With r2SCAN+U shifted to the HSE06 gap, we obtain for CaVF6 (C2/m) a n(0) of 1.48, an electronic part of the relative permittivity (ε_el) of 2.18, a n at 589 nm of 1.49, a birefringence Δn at long wavelengths of 0.016, a 589 nm birefringence of 0.016 and a constringence of 40. Calculations on CaAuScTe₃ (P2₁/m) with r2SCAN shifted to the HSE06 gap + spin-orbit coupling yield a n(0) of 3.55, an electronic part of the relative permittivity (ε_el) of 12.6, a n at 589 nm of 3.98, a birefringence Δn at long wavelengths of 0.685, a 589 nm birefringence of 0.325 and an absorption threshold for vertical transitions at α = 1 μm⁻¹ of 0.54 eV. With r2SCAN+rVV10 shifted to the HSE06 gap, we obtain for Cs₂TaI₂Cl₄ (I4/mmm) a n(0) of 1.99, an electronic part of the relative permittivity (ε_el) of 3.95, a n at 589 nm of 1.84, a birefringence Δn at long wavelengths of 0.137, a 589 nm birefringence of 0.067 and an absorption threshold for vertical transitions at α = 1 μm⁻¹ of 1.51 eV. Calculations on Ga8SbAs7 (F-43m) with r2SCAN shifted to the HSE06 gap yield a n(0) of 3.37, an electronic part of the relative permittivity (ε_el) of 11.3, a n at 589 nm of 3.87, an absorption threshold for vertical transitions at α = 1 μm⁻¹ of 0.98 eV, a calculated absorption onset relative to the band gap of 0.06 eV and an absorption threshold for vertical transitions at α = 10 μm⁻¹ of 2.43 eV. With r2SCAN shifted to the HSE06 gap, we obtain for Cu₂HgSiSe₂S₂ (C2) a n(0) of 2.87, an electronic part of the relative permittivity (ε_el) of 8.22, a n at 589 nm of 3.12, a birefringence Δn at long wavelengths of 0.067, a 589 nm birefringence of 0.137 and an absorption threshold for vertical transitions at α = 1 μm⁻¹ of 1.26 eV. Calculations on Ba2MgB6O12 (R-3) with r2SCAN shifted to the HSE06 gap yield a n(0) of 1.67, an electronic part of the relative permittivity (ε_el) of 2.78, a n at 589 nm of 1.68, a birefringence Δn at long wavelengths of 0.083, a 589 nm birefringence of 0.086 and a constringence of 71. Calculations on C14H34CuN4O18S2 (P-1) with r2SCAN+rVV10 shifted to the HSE06 gap yield a n(0) of 1.60, an electronic part of the relative permittivity (ε_el) of 2.55, a n at 589 nm of 1.62, a birefringence Δn at long wavelengths of 0.213, a 589 nm birefringence of 0.230 and a constringence of 48. Calculations on RbNaB2Cl8 (R-3m) with r2SCAN+rVV10 shifted to the HSE06 gap yield a n(0) of 1.67, an electronic part of the relative permittivity (ε_el) of 2.79, a n at 589 nm of 1.69, a birefringence Δn at long wavelengths of 0.002, a 589 nm birefringence of 0.002 and a constringence of 56. Calculations on Cs₂Pb₂Ti₂O₇ (P3̄m1) with r2SCAN shifted to the HSE06 gap yield a n(0) of 1.92, an electronic part of the relative permittivity (ε_el) of 3.67, a n at 589 nm of 1.97, a birefringence Δn at long wavelengths of 0.084, a 589 nm birefringence of 0.099 and a constringence of 24. With r2SCAN+rVV10 shifted to the HSE06 gap, we obtain for C₇H₉NOS (P2₁/c) a n(0) of 1.76, an electronic part of the relative permittivity (ε_el) of 3.08, a n at 589 nm of 1.80, a birefringence Δn at long wavelengths of 0.154, a 589 nm birefringence of 0.170 and a constringence of 26. Calculations on Cs₃Ce₃ThTe₈ (R3̄m) with r2SCAN+rVV10 shifted to the HSE06 gap yield a n(0) of 2.28, an electronic part of the relative permittivity (ε_el) of 5.19, a n at 589 nm of 2.46, a birefringence Δn at long wavelengths of 0.142, a 589 nm birefringence of 0.238 and an absorption threshold for vertical transitions at α = 1 μm⁻¹ of 2.16 eV. With r2SCAN+rVV10 shifted to the HSE06 gap, we obtain for C₂₆H₁₀F₈ (P1̄) a n(0) of 1.94, an electronic part of the relative permittivity (ε_el) of 3.77, a n at 589 nm of 2.09, a birefringence Δn at long wavelengths of 0.753, a 589 nm birefringence of 0.988 and a constringence of 6.8. Calculations on C₁₂H₉CdN₃O₄ (P1̄) with r2SCAN+rVV10 shifted to the HSE06 gap yield a n(0) of 1.79, an electronic part of the relative permittivity (ε_el) of 3.21, a n at 589 nm of 1.84, a birefringence Δn at long wavelengths of 0.335, a 589 nm birefringence of 0.392 and a constringence of 22. Calculations on Be3AlH9 (Cc) with r2SCAN shifted to the HSE06 gap yield a n(0) of 1.75, an electronic part of the relative permittivity (ε_el) of 3.06, a n at 589 nm of 1.78, a birefringence Δn at long wavelengths of 0.017, a 589 nm birefringence of 0.018 and a constringence of 35. With r2SCAN shifted to the HSE06 gap, we obtain for Th(SO₄)(OH)₂ (Pnma) a n(0) of 1.65, an electronic part of the relative permittivity (ε_el) of 2.72, a n at 589 nm of 1.66, a birefringence Δn at long wavelengths of 0.019, a 589 nm birefringence of 0.019 and a constringence of 67. Calculations on HfNF (R3̄m) with r2SCAN shifted to the HSE06 gap yield a n(0) of 2.25, an electronic part of the relative permittivity (ε_el) of 5.08, a n at 589 nm of 2.31, a birefringence Δn at long wavelengths of 0.108, a 589 nm birefringence of 0.118 and a constringence of 29.